Simulation summary

DFT (LDA) run on orthorhombic Co3NiSi8 (space group Pmmm), zinc at the cobalt position (Zn_Co) (site 2 of 2), 1/6 substitution finished: substitution energy = 3.0 eV
DFT-r2SCAN run on half-Heusler AuSnY, (110)-oriented surface, 4.7 Å thick layer finished: calculated direct band gap = 0.484 eV
r2SCAN+D3(BJ) run on Sn2Te3Se, sheet finished: work function φ = 5.3 eV
DFT-PBEsol run on orthorhombic CdHg3SeTe3 (space group Pmm2), neutral native cadmium interstitial (Cd_i), 32-atom supercell, referenced to the pure elements finished: defect formation energy = 1.1 eV